We ran DFT-PBEsol on randomly distributed substitutional Cl on Al sites in scandium trialuminide (Pm-3m, #221) (16% of Al sites, equivalent to 12.0 per 100 total lattice sites) (remark: many defects may have changed form on relaxing) and found that its typical nearest-neighbor distance d(Cl–Cl) is 2.99 Å, its typical nearest-neighbor distance from Cl to Sc is 2.59 Å, its typical nearest-neighbor distance from Cl to Al is 2.48 Å, its typical nearest-neighbor distance d(Sc–Sc) is 3.99 Å, its typical nearest-neighbor distance from Sc to Al is 2.85 Å and its typical nearest-neighbor distance d(Al–Al) is 2.77 Å.